{"formula": "HNMe2 adsorbed on Si(111), with one CH3 on each top Si atom", "case": "adsorbed as the whole molecule, 0.87 per square nanometre", "xc": "r2SCAN+rVV10", "minimum nonbonded N(ads)···H(surf) distance [angstrom]": 2.60}
{"formula": "SiMe3(NMe2) adsorbed on Si0.5Ge0.5(100)-(2×1), with one H on each dimer atom", "case": "adsorbed as the whole molecule, 0.82 per square nanometre", "xc": "r2SCAN+rVV10", "remark": "one random arrangement of the alloy", "minimum nonbonded N(ads)···H(surf) distance [angstrom]": 2.23}
{"formula": "NH₃ on dimer-reconstructed diamond(100) (2×1) with a single H on each dimer atom", "case": "adsorbed as the whole molecule, 0.99 per square nanometre", "xc": "r2SCAN+rVV10", "minimum nonbonded N(ads)···H(surf) distance [angstrom]": 2.69, "largest change in d(N–H) from the free to the adsorbed molecule [angstrom]": 0.001}